With r2SCAN+SOC, we obtain for Hf3Sb2 in R-3m a ΔH_f of -0.39 eV/atom.